crystal & functional & DOS(E$_F$) [per eV per atom] \\
\hline
Nb$_6$Ni$_{16}$Si$_7$ G phase & r2SCAN meta-GGA & 0.63 \\